Computed values

When the (111) surface of Ir3Ta in Pm-3m (L12 structure, 15.7 Å slab, relaxed in the 1×1 cell, cut between atomic planes 2.25 Å apart, with Ir and Ta outermost on both sides, for the Ir atom 2.19 Å below the outermost atom) is calculated with r2SCAN, the outward displacement from the ideal bulk position is -0.01 Å, the lateral displacement relative to the bulk-terminated position is 0.01 Å, the QTAIM atomic charge is -0.54 e and the shortest iridium-tantalum distance is 2.684 Å.